Q: What does r²SCAN give for Cs2RbWF6 in Fm-3m?
A: The ΔEf is -2.6 eV atom⁻¹.